Calculated properties

With r²SCAN, we obtain for PdHf31O64 [Cmm2] a magnetic moment of 0.0 μB/atom.